(101)-oriented α-cristobalite SiO2 with a single-silanol surface concentration of 4.9 × 10¹⁴ cm⁻², Cl atom (in CH3Cl3W; bonded to W; accepting an H bond from O; one of 3 alike) of the adsorbed product of the step O-WCl4* + AlMe3 → O-WMeCl3* + AlMe2Cl (earlier: WCl5 binds at O-H and loses Cl as HCl), surface coverage 0.61 nm⁻² / HSE06 ΔSCF on r2SCAN+rVV10 geometries (remark: its lab check passed, but had no case like this; the product may have lower forms) / core-level Cl 2p3/2 binding energy (from the vacuum level of the adsorbate-free surface, calibrated to one measured line): 204.50 eV
(La, V)-codoped t-HfO2 (P42/nmc) with dopants on 9.38% and 9.38% of cation sites, respectively, fully relaxed, single Hf26La3V3O64 SQS / DFT (LDA) (remark: the same calculation in r2SCAN+rVV10 missed its lab check; the tetragonal cell is distorted, and is tetragonal only on average) / mean static permittivity (at fixed strain): 32.7 / lowest principal static permittivity (at fixed strain): 24.2 / middle principal static permittivity (at fixed strain): 34.5 / highest principal static permittivity (at fixed strain): 39.3
self-trapped holes (a peroxide at charge +2) in amorphous Ga-Zn oxide (Ga:Zn = 1:1), arithmetic mean over sites at the VB maximum / HSE06 (relaxed in HSE06) (remark: a learned potential made the glass; not checked against measurements, and a related check on crystals missed) / transition level below conduction band (+2/0): 2.22 eV / transition level below conduction band (+2/+1): 1.90 eV / transition level below conduction band (+1/0): 2.54 eV / transition level above valence band (+2/0): 0.75 eV / transition level above valence band (+2/+1): 1.07 eV / transition level above valence band (+1/0): 0.43 eV
Sc2Al (P63/mmc), random distribution of Al on the Sc sublattice, 5.9 defects per 100 lattice sites, i.e. 9% of the Sc sublattice / DFT-PBEsol / shortest distance from Al to the nearest Al: 2.59 Å / shortest distance from Al to the nearest Sc: 2.73 Å / shortest distance from Sc to the nearest Sc: 2.96 Å
amorphous Ga-Zn mixed oxide with a molar Ga-to-Zn ratio of 1:5, O atom (bonded to 1 Ga and 2 Zn at 1.81 to 1.98 Å), defect-free, melt-quenched sample 6 / HSE06 on r2SCAN geometries (remark: such values missed their lab check; a learned potential made the glass) / quadrupole coupling C_Q of ¹⁷O: 4.03 MHz
amorphous In-Ga mixed oxide with a molar In-to-Ga ratio of 3:1, H atom (neighbours In at 1.95 Å (which has 4 O), In at 2.07 Å (5 O), In at 2.08 Å (4 O), In at 2.43 Å (6 O); nearest O at 2.38 and 2.39 Å) at interstitial H (charge -1; as H on metal; nearest metals In at 2.0 Å, In at 2.1 Å, In at 2.1 Å, In at 2.4 Å and In at 4.0 Å) / DFT (r2SCAN) (remark: such values missed their lab check, which had only other elements; a learned potential made the glass; usually not the lowest form at this charge; the sign means little, as η is near 1) / quadrupole coupling C_Q of ²H: -0.022 MHz / field-gradient asymmetry η: 0.93
gaseous InH2F, name: fluorodihydridoindium / binary-encounter-Bethe (BEB) theory on Hartree-Fock orbitals with an ωB97M-V threshold (remark: this method missed its lab check) / peak total electron-impact ionization cross section: 5.48 Å²
alpha-Al2O3 (R-3c), Ca on Al's site next to interstitial Cu, charge +2, spin 1, about C1 symmetry, nucleus: Al with 6 O at 1.80 to 1.99 Å and 1 Cu at 2.27 Å, 2.27 Å from the atom with the most spin / DD-PBE0 on HSE06 geometries (remark: the isotropic part lacks core polarization) / isotropic ²⁷Al hyperfine coupling a: -6.23 MHz / axial ²⁷Al hyperfine coupling b (A∥ = a + 2b): 0.65 MHz
manganese substituted for nickel at the (101) twin boundary in MnP-structured NiSi, 0.99 at/nm² of solute / DFT-PBEsol (remark: not checked against measurements; a lower structure may exist; the solute's site lies off the boundary plane; the functionals disagree on the sign) / segregation energy from the same sort of site in bulk NiSi (negative if bound) (most stable site): 0.69 eV
Na-doped ZnTe (F-43m, 2.8×10²⁰ cm⁻³, 1.56% of Zn sites substituted), periodic impurity array (q = 0), undoped r2SCAN+rVV10 latt. params., w/o SOC / DFT (r2SCAN) (remark: not checked against measurements) / shift of the valence band edge on doping (aligned at the host's cores): 0.048 eV / spectral weight kept by the valence band edge: 93 % / share of the valence band edge on Na: 0.1 % / shift of the conduction band edge on doping (aligned at the host's cores): 0.032 eV / spectral weight kept by the conduction band edge: 96 % / share of the conduction band edge on Na: 0.0 %
N2H4* → 2 NH2* on I-precovered Mo(321) (6.3 I/nm²), A = 1.11 nm² / harmonic transition-state theory on RPBE//rev-vdW-DF2 (remark: the barrier may be too high, as the path starts above the reactants' lowest state) / log10 of the forward rate constant in s⁻¹ (200 °C): 3.5 / log10 of the forward rate constant in s⁻¹ (300 °C): 5.2 / log10 of the forward rate constant in s⁻¹ (400 °C): 6.5 / log10 of the backward rate constant in s⁻¹ (300 °C, per site at unit coverages): -18.3
4H-SiC, Mn on C's site, 4H polytype, quasi-cubic (k) C site, charge +1, 2 unpaired electrons, Mn relaxed off the site, like an interstitial beside a vacancy, no free-carrier scattering, 1e20 defects/cm³, averaged over directions / HSE06 (partly with r2SCAN force constants) + T-matrix and Boltzmann transport (remark: the same calculation in r2SCAN missed its lab check on dopants that give free carriers; the defect's scattering is probably a little low; leaves out scattering by the defect's spin or reorientation; from a small supercell, whose images affect the defect strongly) / lattice thermal conductivity at 200 K: 266 W/(m K) / lattice thermal conductivity at 400 K: 120 W/(m K) / lattice thermal conductivity at 600 K: 83.3 W/(m K)
bare monoclinic ZrO2(-111), Cl atom (bonded to 2 Zr of the surface) of reacted WCl6 (split into Cl5W (on O and Zr) and Cl (on Zr)), coverage 0.75 per nm² / PBEsol ΔSCF on r2SCAN+rVV10 geometries (remark: not checked against measurements; other products may be lower) / core-level Cl 2p3/2 binding-energy shift (relative to Cl bonded to W in gaseous WCl6): -2.56 eV
gas-phase protonolysis TS for IrCl(CO)3 + HI → IrI(CO)3 + HCl, singlet PES / ωB97X-D3(BJ) / magnitude of the imaginary frequency: 382 cm-1 / total Hirshfeld charge on the first reactant's atoms: 0.12 e
an O vacancy near the interface of amorphous Al2O3 on monolayer MoS2, 6.3 Å into the amorphous Al2O3 from interface 2, at a site bonded to 3 Al / HSE06+D3(BJ) (remark: one site in one model; one charge is only metastable; includes a wider rearrangement of the stack; not converged with the cell's size; an unsure charge correction; a lower structure may be missing; this method missed its lab check) / transition level above valence band of monolayer MoS2 (+2/+1): 4.67 eV / transition level below conduction band of monolayer MoS2 (+2/+1): -2.55 eV / transition level above valence band of amorphous Al2O3 (+2/+1): 5.51 eV / transition level below conduction band of amorphous Al2O3 (+2/+1): -0.07 eV
a single W adatom on Ta(110) with Ga in a quarter of its top layer / transition-state theory on RPBE with r2SCAN+rVV10's prefactor (remark: not checked against measurements; the added element's arrangement is assumed; the prefactor is assumed, and may be tenfold off) / rate per path of exchange with a surface atom (25 °C): 0.00029 s⁻¹ / rate per path of exchange with a surface atom (100 °C): 0.50 s⁻¹ / rate per path of exchange with a surface atom (250 °C): 2400 s⁻¹ / rate per path of exchange with a surface atom (400 °C): 260000 s⁻¹
rock salt-type Al0.67Sc0.33N:Mg,Ti (4.17% Mg, 4.17% Ti, relative to all cations), fully relaxed, single Al28Sc16Ti2Mg2N48 SQS / r2SCAN+rVV10 / effective coordination number of Al: 5.8 / mean bond length of Al: 2.073 Å / effective coordination number of Sc: 5.9 / mean bond length of Sc: 2.165 Å / effective coordination number of Mg: 5.8 / mean bond length of Mg: 2.167 Å
Ge (Fd-3m) with Be on 1.56% of the Ge sites (6.8×10²⁰ cm⁻³), periodic array of neutral dopants, at the undoped r2SCAN lattice, no spin-orbit coupling, conduction band edge taken at L / TASK on r2SCAN geometries (remark: not checked against measurements) / shift of the valence band edge on doping (aligned at the host's cores): 0.150 eV / spectral weight kept by the valence band edge: 97 % / share of the valence band edge on Be: 1.6 % / shift of the conduction band edge on doping (aligned at the host's cores): 0.102 eV / spectral weight kept by the conduction band edge: 97 % / share of the conduction band edge on Be: 0.5 %
reaction cyclo[C(CH)CCHCHCH]* → cyclo[CCCHCHCH]* + CH* on Si-terminated ZrSi2(021) (axes c < a < b) / RPBE//rev-vdW-DF2 (remark: a much lower path may exist) / activation barrier from the adsorbed reactant: 1.97 eV
V2N (P-31m), vacancy-mediated migration of Zn, substituting for V, as a complex with a vacant V site / DFT (r2SCAN) (remark: this method missed its lab check; a structure wasn't relaxed in its final electronic state) / activation energy of diffusion at a fixed vacancy concentration: 2.45 eV
a-InGaZnO (In:Ga:Zn = 1:4:1), O atom (bonded to 1 Ga and 2 Zn; 3.94 Å from the defect) at an O vacancy holding one H (charge +1; as H on metal; the missing O was bonded to 2 Ga and 1 Zn; nearest metals Ga at 1.9 Å, Ga at 1.9 Å, Zn at 2.3 Å, Zn at 3.6 Å and Zn at 3.7 Å) / HSE06 on r2SCAN geometries (remark: such values missed their lab check; a learned potential made the glass) / quadrupole coupling C_Q of ¹⁷O: 3.21 MHz
amorphous In-Ga-Zn oxide (In:Ga:Zn = 3:2:1), O vacancy with one H 3.1 Å away (charge 0; as H on metal; the missing O was bonded to 2 In and 2 Ga; the metals nearest to the vacant site are Zn at 2.2 Å, In at 2.2 Å, In at 2.3 Å, In at 2.5 Å and Ga at 3.6 Å) / HSE06 on r2SCAN geometries (remark: not checked against measurements; a learned potential made the glass; it may ionize in a larger cell; this form is never the stable one in HSE06) / standard deviation of the whole ESR pattern from In, Ga and H hyperfine splittings: 380.8 mT / standard deviation of the whole ESR pattern from In, Ga and H hyperfine splittings (without the nucleus that adds most): 50.6 mT / participation ratio of the spin (as a share of a cell of about 170 atoms): 0.048
amorphous InGaZnO4 surface with 6.9 OH groups per nm², band of the bend of OH bonded to two Zn (one mode per cell) at the reacting site before the step O-H* + TiCl4 → O-TiCl3* + HCl, simulation cell of 1.2 nm² / DFT-PBEsol (remark: such values missed their lab check in r2SCAN+rVV10; one small patch, and a learned potential made the glass) / harmonic wavenumber: 767 cm-1
otherwise H-covered Al0.5Ga0.5N(0001), reaction NH3(g) + CH3* → NH2* + CH4(g) (exchange with a surface group; the molecule's H atom bonds to the surface group's C atom, and the rest of the molecule stays on the surface) at a surface Ga atom, H on three top atoms in four, a neighbouring Ga bears H, 1.02 nm² cell / transition-state theory on rev-vdW-DF2//r2SCAN+rVV10 (remark: not checked against measurements; one random arrangement of the alloy) / log10 of the rate constant of crossing the barrier in s⁻¹ (from the adsorbed state, 700 °C): 6.3 / log10 of the rate constant of crossing the barrier in s⁻¹ (from the adsorbed state, 900 °C): 7.5 / log10 of the rate constant of crossing the barrier in s⁻¹ (from the adsorbed state, 1100 °C): 8.4
Cl-for-O substitution in amorphous In-Zn oxide with 1 In to every 5 Zn, avg. over sites / DFT (r2SCAN) (remark: a learned potential made the glass; not checked against measurements; a lower hop is often missed; one hop doesn't show how mobile it is; the sites that gave a value needn't be typical) / lowest single-hop barrier (charge +1, Cl moves to another place): 1.18 eV
gaseous Te(SH)2, name: bis(sulfanyl)tellurium / G0W0@ωB97X-D3(BJ)//ωB97X-D3(BJ) (remark: not checked against measurements) / binding energy of occupied level 2 (counted from the highest, with levels of like energy grouped): 9.7 eV / binding energy of occupied level 3 (counted from the highest, with levels of like energy grouped): 9.9 eV / binding energy of occupied level 4 (counted from the highest, with levels of like energy grouped): 11.7 eV / binding energy of occupied level 5 (counted from the highest, with levels of like energy grouped): 12.3 eV / binding energy of occupied level 6 (counted from the highest, with levels of like energy grouped): 13.9 eV / binding energy of occupied level 7 (counted from the highest, with levels of like energy grouped): 14.7 eV
wurtzite AlN (P63mc), Os on Al's site, charge +2, spin 1/2, about Cs symmetry, nucleus: Al with 4 N at 1.85 to 1.98 Å, 2.99 Å from the atom with the most spin, mean of 2 alike / hybrid DFT (HSE06) (remark: the isotropic part lacks core polarization) / isotropic ²⁷Al hyperfine coupling a: 20.6 MHz / axial ²⁷Al hyperfine coupling b (A∥ = a + 2b): 2.51 MHz
the reaction MoOBr* → MoBr* + O* on Mo/Si-terminated tetragonal MoSi2(110) / harmonic transition-state theory on RPBE//rev-vdW-DF2 (remark: the saddle has no imaginary mode on a rigid slab) / log10 of the forward rate constant in s⁻¹ (200 °C): -1.6 / log10 of the forward rate constant in s⁻¹ (300 °C): 0.9 / log10 of the forward rate constant in s⁻¹ (400 °C): 2.7 / log10 of the backward rate constant in s⁻¹ (300 °C, per site at unit coverages): 6.2
monoclinic HfO2(-111) hydroxylated with 2.3 nm⁻² terminal OH and 2.3 nm⁻² bridging OH, recoil ejection of OH from the surface, outward momentum normal to the surface imparted to the entire OH moiety, attached via 2 O–Hf bonds with its O lying 1.22 Å beneath the topmost atom, 1.31 nm² simulation cell, 0 K / r2SCAN molecular dynamics (remark: not checked against measurements; the threshold for a recoil of one of its atoms alone could be quite different) / threshold recoil energy: 7.78 eV / ratio of the threshold recoil energy to the frozen-atom removal energy: 1.15
surface reaction SiF(CH3)3_ads → SiF(CH3)2_ads + CH3_ads over W(110) / RPBE//rev-vdW-DF2 (remark: not checked against measurements) / reaction energy (each species adsorbed separately): -0.51 eV
hydroxylated bixbyite In2O3(111), with 3.4 bridging OH per nm², reaction O-H* + SiH2Cl2 → O-SiH2Cl* + HCl (first ligand exchange), 1.78 nm² cell / r2SCAN+rVV10 (remark: other bonds change too) / highest occupied level of the slab (after the step, with any gaseous product gone, relative to vacuum): -6.01 eV / lowest unoccupied level of the slab (after the step, with any gaseous product gone, relative to vacuum): -4.26 eV / change in the cell's outward dipole (after the step, with any gaseous product gone, from the surface before the step): -0.26 e Å
aqueous-phase attack of the OH⁻ ion that cleaves the Si–N bond of Si(NH2)3-NH2 (a cluster representing silicon nitride), no further explicit waters, etchant at 1 mol/L, associative path / r2SCAN-D4/SMD//B3LYP-D4 (remark: this method missed its lab check; with so few waters the separated reactants lie too high, so the etchant seems too reactive) / Gibbs energy of the reactant complex relative to the separated reactants (25 °C): 13.2 kJ/mol / Gibbs energy of the first transition state relative to the separated reactants (Si-O forms, 25 °C): 53.2 kJ/mol / Gibbs energy of the intermediate relative to the separated reactants (adduct, 25 °C): 23.8 kJ/mol / Gibbs energy of the second transition state relative to the separated reactants (Si-N breaks and H transfer, 25 °C): 72.3 kJ/mol / Gibbs energy of the product complex relative to the separated reactants (25 °C): -52.0 kJ/mol